* Pd1 Pt1 Ti1 (space group P4/nmm): MACE-MPA-0 (machine-learned potential) volume 16 Å³/atom